DFT results

## NiRhBO5 (P-1)
r²SCAN+U results
resistivity times mean free path along worst axis: 105 ×10⁻¹⁶ Ω m²
spin polarisation of current: 77 %

## Mg6RhZn (I4/mmm)
DFT-r2SCAN results
resistivity times mean free path along worst axis: 20.6 ×10⁻¹⁶ Ω m²

## SrY2Sn2 (P4/mbm)
DFT-r2SCAN results
resistivity times mean free path along worst axis: 57.5 ×10⁻¹⁶ Ω m²

## HfPd (Cmcm)
DFT-r2SCAN results
resistivity times mean free path along worst axis: 18.8 ×10⁻¹⁶ Ω m²

## Y2ScCSb (P4/mmm)
DFT-r2SCAN results
resistivity times mean free path along worst axis: 13.8 ×10⁻¹⁶ Ω m²

## Sr3CuGe3 (C2/m)
DFT-r2SCAN results
resistivity times mean free path along worst axis: 159 ×10⁻¹⁶ Ω m²

## NiAl3 (P42/n)
DFT-r2SCAN results
resistivity times mean free path along worst axis: 18.7 ×10⁻¹⁶ Ω m²

## Sc2IrPt3Si4 (P-4m2)
DFT-r2SCAN results
resistivity times mean free path along worst axis: 15.3 ×10⁻¹⁶ Ω m²